Computed values

Crystal & System & Method & Remark & Barrier to hop into a neighbouring Ta vacancy [eV] \\
\hline
W_Ta substitutional defect in amorphous Ru50Ta50 & avg. over sites & PBEsol on r2SCAN geometries & not checked against measurements; a learned potential made the glass; only 1 site gave a value; sites were chosen for an easy hop of the host's atom & 1.13 \\